Simulation summary

WInO4 [Cmmm] was studied in optB88-vdW, where its electronic DOS in a window of about ±0.4 eV centered on the Fermi energy equals 0.244 states/eV per atom.